DFT results

[r2SCAN+D3(BJ)-ATM] SrCa2Zn9 (space group C2/m): density of states within about 0.4 eV of the Fermi level = 0.388 states/eV per atom
[LDA] rhombohedral Zr4CuC2N (space group No. 166), (11-20) face, film 6.6 angstroms in thickness: work function = 3.32 eV
[DD-PBE0] orthorhombic K2FeC4O4 (space group No. 70): calculated widest gap near the Fermi level = 6.265 eV, calculated gap between filled and empty levels = 6.265 eV
[HSE12s] MgZrZn2, thin (110)-oriented layer, around 12 angstroms thick, outermost magnesium swapped out for lithium: density of states within about 0.2 eV of the Fermi level = 0.510 states/eV per atom
[MS-PBEl] monoclinic MgCd5Te6 (space group No. 3), neutral Mg on the Cd site (Mg_Cd) (site 1 of 3), vs. pure elements, 24 atoms/cell (remark: doubtful: it includes the strain energy of another functional's geometry): formation energy = -0.98 eV
[N12] Sc2Ir6B (space group Fm-3m), Ti substituting for Sc, 1 in 8: density of states within about 0.4 eV of the Fermi level = 0.447 states/eV per atom
[r2SCAN] tetragonal Mg4YPt5 (space group No. 123), neutral Pt on the Mg site (Pt_Mg) (10-fold site), vs. pure elements, 40 atoms/cell: formation energy = 1.33 eV
[r2SCAN+D3(BJ)] SrO2 (space group Cmcm): formation energy = -2.08 eV/atom; vs experiment: SrO2 (I4/mmm): formation enthalpy = -641.42 kJ/mol (298 K)
[r2SCAN] trigonal Ca2MgAg3 (space group No. 164): lattice constant a = 5.068 Å, lattice constant c = 12.30 Å
[HSE06] rhombohedral CrMn3S6 (space group No. 148), Mn-site Zn (Zn_Mn) (site 2 of 2), 1 of 9 replaced: substitution energy = 1.06 eV
[PBEsol] Pt4Pd5Zn4, thin (110)-oriented layer, slab thickness of about 14 Å, indexed in the ordered cell, Pt atoms nearest the surface replaced with Au: calculated band gap = 0.00 eV
[r2SCAN+D3(BJ)-ATM+SOC] Cu4GaGe (space group C2/m): density of states within about 0.4 eV of the Fermi level = 0.218 states/eV per atom